Simulation summary

crystal; space group; experiment; functional; remark; result
Ag2Se4SnSr; P3_121; -; HSEsol; -; "calculated direct band gap 1.45 eV; calculated electronic band gap E_g with SOC included 1.37 eV; mass per unit volume 5.45 g cm⁻³; E_hull (compound itself excluded from the hull) 28 meV per atom"
GaSe; C2/m; "GaSe (hexagonal, layered): density = 5.03 g/cm³; GaSe (phase not stated): smallest direct gap = 2.13 eV (single crystal, 10 K, direct, at zone centre, n=1 exciton energy plus binding energy, excitonic reflection spectrum)"; HSE06+D3; -; "calculated direct band gap 1.76 eV; mass per unit volume 5.12 g cm⁻³; E_hull (compound itself excluded from the hull) 84 meV per atom"
KNiTe; P4/nmm; -; hybrid DFT (HSE06); -; calculated direct band gap 0.91 eV
Mg2N3Nb; Cc; -; hybrid DFT (HSE06); -; calculated direct band gap 2.68 eV
FMg4MnN4; I-4; -; r2SCAN+rVV10; -; calculated direct band gap 1.38 eV
Cl6Li2Te; P-31m; -; hybrid DFT (HSE06); -; calculated direct band gap 3.32 eV
Nd2O3; Pmmn; Nd2O3 (C-form, Ia-3): optical gap = 4.0 eV (film, 298 K, UV absorption edge); DFT (r2SCAN); 4f levels left out; calculated direct band gap 4.52 eV
Ba2Sn; Pnma; -; hybrid DFT (HSE06); -; calculated direct band gap 0.38 eV